Computed values

alpha-Al2O3 (R-3c), In on Al's site, charge -1, spin 1/2, about C3 symmetry, nucleus: Al with 6 O at 1.82 to 1.99 Å, 3.74 Å from the atom with the most spin, mean of 3 alike by HSE06 (remark: this charge is never the stable one) => quadrupole coupling eQVzz/h of ²⁷Al -3.61 MHz, field-gradient asymmetry η 0.81, net spin on the atom (in its Voronoi cell) 0.001 electrons, net s spin on the atom (in its PAW sphere) 0.001 electrons
w-aluminium nitride, point defect As<sub>Al</sub>, charge +1, spin 1/2, about Cs symmetry, nucleus: Al with 4 N at 1.88 to 1.90 Å, 4.68 Å from the atom with the most spin, mean of 2 alike by r2SCAN on HSE06 geometries (remark: this charge is never the stable one) => quadrupole coupling eQVzz/h of ²⁷Al 1.90 MHz, net spin on the atom (in its Voronoi cell) 0.002 electrons